Calculated properties

| formula | symmetry | case | functional | remark | result |
|---|---|---|---|---|---|
| BaSr₃O₈ | Fmmm, no. 69 | - | hybrid DFT (HSE06) | - | ΔH_mix relative to SrO₂ (Immm) and BaO₂ (Immm) 10.80 meV/atom |
| KAl2NbO6 | C2/c | - | DFT (r2SCAN) | - | a-axis length 8.795 Å; b-axis lattice constant 11.55 Å; lattice parameter c 6.143 Å |
| Sc3Zn2In | P4/mmm | (101) surface, 9.5 Å film | LDA (VWN) | - | theoretical VBM–CBM gap 0.0 eV |
| KClF₂(112̄0) slab | R3̄m, no. 166 | 6.5 Å slab | PET-MAD-S 1.6+D3(BJ) (machine-learned potential) | - | surface energy per unit area 0.2 J/m2 |
| Ba3MgGe2 | Ibam | - | hybrid DFT (HSE06) | - | theoretical smallest valence-to-conduction band gap at the same k-point 0.476 eV |
| TiNi₇ | Fm3̄m, no. 225 | Hf_Ti center, 1 out of 4 | r²SCAN+rVV10 | doubtful: it includes the strain energy of another functional's geometry | substitution energy E_sub 0.2 eV |
| gallium(II) sulfide | Pnnm, no. 58 | v_Ga⁰ center, S-rich limit, 64-atom supercell | DFT (PBEsol) | - | formation energy 1.9 eV |
| MgLaNi₂Ga₂(112̄0) slab | P3̄m1, no. 164 | 6.3 Å slab | HSE12s | - | WF 3.8 eV |
| Ta5Si3 | Fmmm | Cu substituting for Si (10-fold site), 1 in 12 | DFT (r2SCAN) | - | a-axis length 9.235 Å; b-axis lattice constant 9.235 Å; lattice parameter c 11.86 Å; ⟨dNN⟩ (dopant site, 10-fold coordination) 2.766 Å; change in cell volume per atom 0.071 % |
| Hf₅ZrCo₄(110) slab | P4/mmm, no. 123 | 4.4 Å slab | DFT (r2SCAN) | - | near-Fermi-level density of states (DOS, window half-width ≈ 0.2 eV) 0.802 states/eV per atom; largest atomic spin magnetic moment 0.906 μB |
| La₈SbPTe₆ | C2/m, no. 12 | - | DFT (PBEsol) | - | atomic volume 32 Å^3/atom |
| CaPuO₄(112̄0) slab | R3̄m, no. 166 | 3.8 Å slab | hybrid DFT (HSE06) | - | valence band maximum below the vacuum level 5.5 eV |
| RhCo₆Ni₂Al₃ | Fmmm, no. 69 | Al_Co⁰ center (next to 4 Al, 4 Co, 2 Ni and 2 Rh), 36-atom supercell, elemental reference states | MACE-MPA-0 (machine-learned potential) | - | formation energy -0.9 eV |
| Al₃AsSb₂ | I4̄m2, no. 119 | Sb_Al⁰ center (next to 2 As and 2 Sb), 54-atom supercell, elemental reference states | MACE-MPA-0 (machine-learned potential) | - | formation energy 1.3 eV |
| Ga₆AlAsSb₆ | R3m, no. 160 | Oᵢ⁰ center, supercell size: 42 atoms | DFT (r2SCAN) | - | maximum atomic displacement in the host lattice 0.651 Å |
| Pt3Sn4 | C2/m | (110) surface, 8.0 Å film | HISS | - | near-Fermi-level density of states (DOS, window half-width ≈ 0.2 eV) 0.410 states/eV per atom |